Calculated properties

ωB97M-V/SMD//B3LYP-D4 gives Si–H bond cleavage in SiH2(SiH3)-H (Si cluster model) by H2O in aqueous solution (3 additional explicit water molecules, pure water, direct pathway without an adduct) (remark: this method missed its lab check) a Gibbs energy change ΔG for forming the prereaction complex from the separated reactants at 25 °C of 20.1 kJ/mol, a ΔG(separated reactants → TS) at 25 °C for Si–H rupture accompanied by Si–O formation and 4 H transfers of 129.6 kJ/mol and a Gibbs free energy of the product complex relative to the separated reactants at 25 °C of -32.4 kJ/mol.
optB88-vdW//r²SCAN+rVV10 predicts that the reaction CoCp2 → C10H9Co* + H* (by C-H scission; CoCp2 = bis(cyclopentadienyl)cobalt) at a full inhibitor layer of aniline (bound by aniline → C6H6N* + ½ H2; 2.0 per nm²), less one molecule per cell, on bare Co(0001) (1.47 nm² cell) (remark: not checked against measurements; an unconfirmed saddle) has a transition-state level, with the zero of energy at the separated reactants of -0.83 eV, an activation energy from the adsorbed state of 0.35 eV and a ΔETS, inhibited minus uninhibited surface, each at its best site of 0.19 eV.
r²SCAN-D4//ωB97X-D3(BJ) gives the gas-phase ligand exchange Rh(C2H4)2Cp + Al(CH3)3 → Rh(C2H4)2(CH3) + Al(CH3)2Cp (remark: not checked against measurements) a ΔrH(298 K) of 118.1 kJ/mol.
r²SCAN+rVV10 gives an isolated slab with 6 metal-atom layers built from bulk ferroelectric Pca21 HfO2 in the (010) orientation (polar along c, peroxide formed by adding 1 O to each face of the 26 Å² cell) (remark: not checked against measurements) a projection of the mid-slab polar displacement onto its bulk direction, normalized by the bulk magnitude of 89 %, a size of the in-plane polar shift between the cation and anion sublattices in the middle of the film of 0.261 Å and a magnitude of the relative cation–anion displacement along the surface normal in the middle of the slab of 0.000 Å.
ωB97X-D3(BJ) predicts that the gas-phase protolysis Rh(cod)Cp + HI → Rh(cod)I + CpH (cod: 1,5-cyclooctadiene) has a bond length r(Rh–C) (reactant 1, reacting bond) of 2.22 Å, a Mayer bond order of the first reactant's reacting rhodium–carbon bond of 1.81, a Hirshfeld atomic charge on rhodium in reactant 1 of 0.35 e, a r(H-I) for the reacting bond of reactant 2 of 1.61 Å and a Mayer bond order (MBO) of the reactive H–I bond in the second reactant of 0.99.
TASK on r²SCAN geometries predicts that Sn-doped InGaZnO4 (R3m, 6.25% of In sites, 7.7×10²⁰ cm⁻³) (Ga and Zn on separate crystal planes, periodically arranged neutral dopants, cell fixed to the undoped r2SCAN one, spin-orbit interaction omitted) (remark: not checked against measurements) has a cell volume times rms matrix element of the dopant potential between conduction states separated by 0.60 Å⁻¹ and lying 1.09 eV from the band edge of 67 eV Å³.
PBE0-D3(BJ) predicts that the gas-phase reaction Sr(NEtMe)2 → Sr(NEtMe) + NEtMe has an interatomic distance from strontium to the nitrogen atom of the leaving ligand in the reactant of 2.303 Å, a cumulative Wiberg-Mayer bond order of the leaving ligand to the remaining fragment of 0.35, a relaxed bond stiffness (inverse compliance) of the bond being cleaved of 149 N/m, a q_Bader(leaving ligand) in the reactant of -0.78 e and an electronic dissociation energy to unrelaxed fragments of 254 kJ/mol.
r²SCAN+rVV10 predicts that a full inhibitor layer of diethyl sulfide (bound by Et2S → C2H5S* + C2H5*) on bare Mo(110) surface (surface cell area 1.54 nm², 2.6 molecules nm⁻²) has an average sulfur–molybdenum distance for the bonds that attach the adsorbate to the surface of 2.44 Å, a mean fragment charge (Bader) for the largest adsorbed piece of a molecule of -0.67 e and a change in surface dipole moment per simulation cell from the uninhibited surface (positive when its positive end faces outward) of 1.77 e Å.
ωB97M-V//ωB97X-D3(BJ) predicts that SiF2(OH)2⁺ → SiF(OH)2⁺ + F (gas phase) (remark: not checked against measurements) has a D(0 K) of 2.41 eV.
ωB97M-V//ωB97X-D3(BJ) gives gaseous PbOCl2 (name: dichlorooxolead) (remark: not checked against measurements; not a one-electron transition, so may not be a spectrum's first strong band) an anion VDE of 4.74 eV.
r²SCAN gives an O atom (bonded to 1 Ga and 3 Zn; 2.84 Å from the defect) at an O vacancy holding one H (charge -1; as H on metal; the missing O was bonded to 1 Ga and 3 Zn; nearest metals Zn at 2.0 Å, Ga at 2.0 Å, In at 2.1 Å, Zn at 2.8 Å and Ga at 2.9 Å) in amorphous InGaZnO4 quenched at 3 K/ps (remark: not checked against measurements; a learned potential made the glass; metals trap two of the electrons, and in HSE06 such forms are almost never as stable as charge +1; without the cell's charged background, about 0.2 eV higher per unit of positive charge; with the core hole its sign may differ) an initial-state ΔBE(O 1s) vs. the O mean in the defect-free film of 0.07 eV and an initial-state contribution to the O 1s binding energy shift, referenced to the same atom with no defect present of -0.05 eV.
r²SCAN predicts that Ru substituting for Al at the Σ3 (111)[1-10] symmetric tilt grain boundary in CsCl-type RhAl (most stable site, one solute atom per 0.61 nm²) has a r_min(Ru–Al) measured from the solute of 2.32 Å, a r_min(Ru–Rh) measured from the solute of 2.61 Å, a μ_Hirshfeld(Ru solute) of 1.85 μB and a site volume of the Ru solute from Voronoi tessellation of 14.5 Å^3.
optB88-vdW//rev-vdW-DF2 gives the reaction H2O* + O* → 2 OH* on Cu(111) (remark: not checked against measurements) a reaction energy E_rxn, non-interacting separate adsorbates of -0.56 eV.
DD-r²SCAN predicts that the gallium self-interstitial in beta-Ga2O3 in C2/m, No. 12 (N↑ − N↓ equivalent to 0 μB at q = +3 and 1 μB at q = +2) (remark: one charge is never the lowest (negative U); the host also self-traps holes; such values missed their lab check) has an emission linewidth at 0 K for hole capture by the +2 charge state of 0.64 eV.
optB88-vdW//r²SCAN+rVV10 gives the reaction [C5H7O2]* + Hf(NEtMe)4 → NEtMe* + [C5H7O2]Hf(NEtMe)3 (Hf(NEtMe)4 = tetrakis(ethylmethylamido)hafnium) at a full inhibitor layer of acetylacetone (enol) (bound by Hacac + NH2* → C5H7O2* + NH3; 3.4 per nm²) on amorphous Si3N4 with 4.3 NH2 and 4.3 NH per nm² (1.16 nm² cell) (remark: not checked against measurements; from a constrained structure, not a true saddle; its edge-sharing tetrahedra may be unusually reactive; one patch of a glass that a learned potential made; other bonds change too; the slab has a lower form) a transition-state level, with the zero of energy at the separated reactants of 4.68 eV and an activation energy from the adsorbed state of 5.80 eV.
RPBE//r²SCAN+rVV10 predicts that the etch step H(g) → H (on the site's own Si), with the surface's Si-Si (the named bond) parted (the first reaction of H• near the Si-Si back bond of (*Si)(*SiH)SiH2; once the site has reacted with 1 H2) on Si(110), with one H on each top Si atom (1.25 nm² cell) (remark: not checked against measurements) has an energy of reaction (infinitely separated reactants to product) of -1.58 eV.
rev-vdW-DF2 on r²SCAN+rVV10 geometries gives Ir (single atom) / free-standing pristine 1L GaSe (remark: not checked against measurements; may not be converged; a trap on the path costs more to leave; assumes that the spin changes freely; this method shows no barrier at that structure) an out-of-plane migration barrier through the layer from the landing site of -0.24 eV.
LAK on r²SCAN geometries predicts that an O atom (bonded to 3 In and 1 Ga; 3.70 Å from the defect) at an O vacancy (charge 0; the missing O was bonded to 3 In and 1 Zn; nearest metals Zn at 1.8 Å, In at 1.9 Å, In at 2.1 Å, In at 2.2 Å and In at 3.6 Å) in non-crystalline In–Ga–Zn oxide with [In]:[Ga]:[Zn] = 2:1:1 (remark: such values missed their lab check; a learned potential made the glass; includes a lasting rearrangement of the glass) has a NQCC C_Q for ¹⁷O of -1.51 MHz.
scalar-relativistic PBE0 predicts that an isolated neutral Al–Ag atom pair (lowest state found, classical two-body scattering using the repulsive portion of V(R), COM collision energy) (remark: not checked against measurements) has a momentum-transport cross section for collisions at 100 eV of 3.66 Å², a momentum-transport cross section for collisions at 300 eV of 2.25 Å², a momentum-transport cross section for collisions at 1000 eV of 1.12 Å² and a momentum-transport cross section for collisions at 3000 eV of 0.536 Å².
r²SCAN+rVV10 predicts that orthorhombic Pca21 HfO2 in which La atoms clustered next to one another take 12.5% of the metal sites and 3.12% of the O atoms are removed to balance the charge (unstrained Hf28La4O62 supercell) (remark: the polar phase is strongly distorted) has a crystal volume per cation-sublattice site of 34.66 Å^3 and a mean polar displacement of the anions from their fluorite sites of 0.216 Å.
B2GP-PLYP-D3(BJ)//ωB97X-D3(BJ) predicts that dissociative electron attachment to gas-phase RhF6 yielding RhF5⁻ + F (remark: not checked against measurements) has a thermodynamic threshold energy at 0 K of -3.54 eV.
dielectric-dependent range-separated hybrid r²SCAN gives a same-plane selenium divacancy in freestanding single-layer GeSe with the puckered structure (remark: such values missed their lab check) an E(−/2−) - E_VBM of 2.05 eV, an E_CBM - E(−/2−) of 0.61 eV and a (-1/-2) transition level referenced to vacuum of -3.47 eV.
harmonic transition-state theory on r²SCAN+rVV10//rev-vdW-DF2 gives the reaction Ru(EtCp)(dmpd)* → Ru(cyclo[C(CHCH3)CHCHCHCH])(dmpd)* + H* on Ru(0001) (dmpd: 2,4-dimethylpentadienyl) (remark: the same calculation in rev-vdW-DF2 missed its lab check on barriers; an adsorbed state has a lower form, perhaps behind a barrier) a log10 of the rate constant of the forward reaction in s⁻¹ at 200 °C of 9.9, a log10 of the rate constant of the forward reaction in s⁻¹ at 300 °C of 10.4 and a log10 of the rate constant of the forward reaction in s⁻¹ at 400 °C of 10.7.
B3LYP-D4/C-PCM gives the intermediate in the aqueous cleavage of the Si-O bond of Si(OH)2F-OH by F⁻ (3 further explicit waters, etchant at 1 mol/L, associative path; at this point: adduct) a d(Si–O) for the bond to the leaving group of 1.685 Å.